First-principles data

Q: What does LDA give for ScPtPdIn (space group F-43m)?
A: The heat of formation is -0.94 eV/atom.

Q: What does PBEsol+D3(BJ) give for KSbTe2 (space group R3m) (remark: doubtful: it includes the strain energy of another functional's geometry)?
A: The heat of formation is -0.46 eV/atom.

Q: What does PBEsol give for Ce3FeN (space group Pm-3m) (remark: not the ground state)?
A: The heat of formation is -0.28 eV/atom.

Task: estimate the MACE-MPA-0 (machine-learned potential) result for Sr₂TlIO₆ (space group R3, no. 146).
Answer: heat of formation -1.72 eV/atom

Q: What does vdW-DF3-opt1 give for Sn₂Pb₂S₃Se (space group Cm, no. 8) (remark: doubtful: it includes the strain energy of another functional's geometry)?
A: The heat of formation is -0.58 eV/atom.

Task: estimate the MACE-MPA-0 (machine-learned potential) result for InCu₃ (space group P-6m2, no. 187).
Answer: heat of formation 0.24 eV/atom

Q: What does PBEsol give for Ge₅SSe₃Te (space group R3m, no. 160) (remark: doubtful: it relaxed to a cell whose proportions differ from the given one's by over 8%)?
A: The heat of formation is -0.21 eV/atom.

Q: What does rev-vdW-DF2 give for KTlGeCl₅Br (space group Imm2, no. 44)?
A: The heat of formation is -1.29 eV/atom.